DFT results

Q: What does PBEsol give for the neutral C interstitial in Os (P6_3/mmc) (relative to the pure elements, supercell of 36 atoms) (remark: doubtful)?
A: The ΔEf is 3.09 eV.